We ran LAK on r²SCAN geometries on a Ga atom (neighbours O at 1.86, 1.87, 1.88 and 1.89 Å; nearest metal Ga at 3.10 Å; 4.35 Å from the defect) at an O vacancy holding one H (charge 0; as H on metal; the missing O was bonded to 2 In and 1 Ga; nearest metals In at 2.0 Å, Zn at 2.2 Å, Zn at 2.6 Å, Zn at 2.7 Å and Ga at 2.9 Å) in melt-quenched amorphous InGaZnO4 (quench rate 270 K/ps) (remark: a learned potential made the glass; it may ionize in a larger cell) and found that its integrated s spin density within the atom's PAW sphere is 0.002 electrons, its p-orbital spin population in the atom's PAW sphere is 0.001 electrons and its d-projected spin population within the atomic PAW sphere is 0.000 electrons.
We ran HSE06 on r²SCAN geometries on a Ga atom (neighbours O at 1.79, 1.80 and 1.86 Å; nearest metal Ga at 3.03 Å; 2.61 Å from the defect) at an O vacancy holding one H (charge 0; as H on metal; the missing O was bonded to 1 In and 2 Ga; nearest metals Ga at 1.9 Å, In at 2.1 Å, Ga at 2.6 Å, Zn at 2.7 Å and In at 3.3 Å) in amorphous In-Ga-Zn oxide (In:Ga:Zn = 1:2:1) (remark: a learned potential made the glass; this form is never the stable one in HSE06) and found that its integrated s spin density within the atom's PAW sphere is 0.031 electrons, its p-orbital spin population in the atom's PAW sphere is 0.058 electrons and its d-projected spin population within the atomic PAW sphere is 0.013 electrons.
We ran LAK on r²SCAN geometries on an O atom (neighbours Ga at 1.82 Å (which has 4 O), Zn at 1.89 Å (4 O), Zn at 1.90 Å (4 O); 2.8 Å from the defect) at an O vacancy (charge +1; the missing O was bonded to 2 Ga and 2 Zn; nearest metals Zn at 1.6 Å, Ga at 1.8 Å, Ga at 2.3 Å, Zn at 2.4 Å and Ga at 3.4 Å) in amorphous In-Ga-Zn oxide (In:Ga:Zn = 1:3:2) (remark: a learned potential made the glass; this form is never the stable one in HSE06) and found that its integrated s spin density within the atom's PAW sphere is 0.005 electrons and its p-orbital spin population in the atom's PAW sphere is 0.057 electrons.
We ran HSE06 on r²SCAN geometries on a Zn atom (neighbours O at 1.86, 1.89 and 1.91 Å; nearest metal Zn at 2.89 Å; 1.98 Å from the defect) at an O vacancy (charge +1; the missing O was bonded to 2 Ga and 2 Zn; nearest metals Ga at 1.8 Å, Zn at 2.0 Å, Zn at 2.2 Å, Ga at 2.3 Å and Ga at 3.2 Å) in amorphous Ga-Zn-O with Ga:Zn = 5:1 (remark: a learned potential made the glass; this form is never the stable one in HSE06) and found that its integrated s spin density within the atom's PAW sphere is 0.005 electrons, its p-orbital spin population in the atom's PAW sphere is 0.019 electrons and its d-projected spin population within the atomic PAW sphere is 0.013 electrons.
When a Ga atom (neighbours O at 1.82, 1.89 and 1.92 Å; nearest metal Ga at 3.10 Å; 1.92 Å from the defect) with the most spin in its sphere at an O vacancy (charge +1; the missing O was bonded to 3 Ga; nearest metals Ga at 1.9 Å, Ga at 2.0 Å, Ga at 2.2 Å, Ga at 3.1 Å and Ga at 3.3 Å) in amorphous Ga2O3 is calculated with LAK on r²SCAN geometries (remark: a learned potential made the glass; this form is never the stable one in HSE06), the integrated s spin density within the atom's PAW sphere is 0.139 electrons, the p-orbital spin population in the atom's PAW sphere is 0.111 electrons and the d-projected spin population within the atomic PAW sphere is 0.005 electrons.
We ran HSE06 on r²SCAN geometries on an In atom (neighbours O at 2.06, 2.09, 2.15, 2.15 and 2.30 Å; nearest metal In at 3.38 Å; 4.75 Å from the defect) at an O vacancy (charge +1; the missing O was bonded to 3 In; nearest metals In at 1.5 Å, In at 1.9 Å, In at 3.4 Å, Zn at 3.5 Å and In at 3.5 Å) in amorphous In-Zn-O with In:Zn = 2:1 (remark: a learned potential made the glass; it may ionize in a larger cell; this form is never the stable one in HSE06) and found that its integrated s spin density within the atom's PAW sphere is 0.005 electrons, its p-orbital spin population in the atom's PAW sphere is 0.002 electrons and its d-projected spin population within the atomic PAW sphere is 0.001 electrons.
When an In atom (neighbours O at 2.06, 2.10, 2.18, 2.20, 2.28 and 2.41 Å; nearest metal Ga at 2.96 Å; 4.02 Å from the defect) at an O vacancy (charge +1; the missing O was bonded to 3 Ga; nearest metals Ga at 1.7 Å, Ga at 1.9 Å, Ga at 2.2 Å, Ga at 3.4 Å and Ga at 3.5 Å) in amorphous In-Ga-O with In:Ga = 1:5 is calculated with r²SCAN (remark: a learned potential made the glass; this form is never the stable one in HSE06), the integrated s spin density within the atom's PAW sphere is 0.003 electrons, the p-orbital spin population in the atom's PAW sphere is 0.002 electrons and the d-projected spin population within the atomic PAW sphere is 0.001 electrons.
When an In atom (neighbours O at 2.08, 2.09, 2.09, 2.19 and 2.26 Å; nearest metal In at 3.14 Å; 4.9 Å from the defect) at an O vacancy (charge +1; the missing O was bonded to 2 In and 1 Ga; nearest metals Ga at 1.7 Å, In at 2.1 Å, In at 2.4 Å, Ga at 3.4 Å and Zn at 3.5 Å) in amorphous 3:1:2 indium-gallium-zinc oxide is calculated with LAK on r²SCAN geometries (remark: a learned potential made the glass; this form is never the stable one in HSE06), the integrated s spin density within the atom's PAW sphere is 0.004 electrons, the p-orbital spin population in the atom's PAW sphere is 0.004 electrons and the d-projected spin population within the atomic PAW sphere is 0.001 electrons.